Within DFT-r2SCAN, AlAuSc in P-62m is found to have an interband ε$_2$ at 3 eV of 12 and an interband ε$_2$ at 5 eV of 6.6.
Within DFT-r2SCAN, BiTb$_2$O$_2$ in I4/mmm is found to have an interband ε$_2$ at 3 eV of 1.4 and an interband ε$_2$ at 5 eV of 8.8.
AuCu$_4$Ni in C2/m was studied in DFT-r2SCAN, where its interband ε$_2$ at 3 eV equals 9.1 and its interband ε$_2$ at 5 eV equals 5.5.
Within DFT-r2SCAN, Ca2Pt3ZnGa4 in P-4m2 is found to have an interband ε$_2$ at 0.5 eV of 88, an interband ε$_2$ at 0.75 eV of 52, an interband ε$_2$ at 1 eV of 42, an interband ε$_2$ at 1.25 eV of 32, an interband ε$_2$ at 1.5 eV of 21 and an interband ε$_2$ at 2 eV of 12.
Within DFT-r2SCAN, Al$_2$PtLa in Cmcm is found to have an interband ε$_2$ at 0.5 eV of 37, an interband ε$_2$ at 0.75 eV of 24, an interband ε$_2$ at 1 eV of 24, an interband ε$_2$ at 1.25 eV of 28, an interband ε$_2$ at 1.5 eV of 27 and an interband ε$_2$ at 2 eV of 20.
Within DFT-r2SCAN, Au$_3$Pt$_2$Sr$_8$ in Cmmm is found to have an interband ε$_2$ at 3 eV of 3.9 and an interband ε$_2$ at 5 eV of 5.3.
GaSrF$_6$ in Fm-3m was studied in DFT-r2SCAN, where its interband ε$_2$ at 0.5 eV equals 7.7, its interband ε$_2$ at 0.75 eV equals 1.1, its interband ε$_2$ at 1 eV equals 0.09, its interband ε$_2$ at 1.25 eV equals 0.00, its interband ε$_2$ at 1.5 eV equals 0.00 and its interband ε$_2$ at 2 eV equals 0.00.
GaFeY$_2$C in P4/mmm was studied in DFT-r2SCAN, where its interband ε$_2$ at 3 eV equals 12 and its interband ε$_2$ at 5 eV equals 5.0.
Within DFT-r2SCAN, Li2PtSi3 in P63/mmc is found to have an interband ε$_2$ at 0.5 eV of 8.4, an interband ε$_2$ at 0.75 eV of 7.6, an interband ε$_2$ at 1 eV of 7.7, an interband ε$_2$ at 1.25 eV of 10, an interband ε$_2$ at 1.5 eV of 28 and an interband ε$_2$ at 2 eV of 28.
PtRu$_2$V in P4/mmm was studied in DFT-r2SCAN, where its interband ε$_2$ at 3 eV equals 26 and its interband ε$_2$ at 5 eV equals 6.4.
Within r2SCAN+rVV10, RuSrGe in P4/nmm is found to have an interband ε$_2$ at 0.5 eV of 1.3, an interband ε$_2$ at 0.75 eV of 17, an interband ε$_2$ at 1 eV of 36, an interband ε$_2$ at 1.25 eV of 36, an interband ε$_2$ at 1.5 eV of 21 and an interband ε$_2$ at 2 eV of 14.
Within DFT-r2SCAN, InAuSr$_3$ in C2/m is found to have an interband ε$_2$ at 3 eV of 3.4 and an interband ε$_2$ at 5 eV of 3.6.
Within DFT-r2SCAN, TiAgAuZn in F-43m is found to have an interband ε$_2$ at 0.5 eV of 17, an interband ε$_2$ at 0.75 eV of 48, an interband ε$_2$ at 1 eV of 46, an interband ε$_2$ at 1.25 eV of 26, an interband ε$_2$ at 1.5 eV of 16 and an interband ε$_2$ at 2 eV of 11.
GaRh$_2$Ca in P6$_3$/mmc was studied in DFT-r2SCAN, where its interband ε$_2$ at 0.5 eV equals 71, its interband ε$_2$ at 0.75 eV equals 52, its interband ε$_2$ at 1 eV equals 46, its interband ε$_2$ at 1.25 eV equals 34, its interband ε$_2$ at 1.5 eV equals 31 and its interband ε$_2$ at 2 eV equals 18.
Within DFT-r2SCAN, Al$_2$PdCo in P4/mmm is found to have an interband ε$_2$ at 3 eV of 11 and an interband ε$_2$ at 5 eV of 7.8.
ordered Ba$_{0.5}$Sr$_{0.5}$Zn$_2$ in Imm2 was studied in DFT-r2SCAN, where its interband ε$_2$ at 3 eV equals 9.6 and its interband ε$_2$ at 5 eV equals 3.5.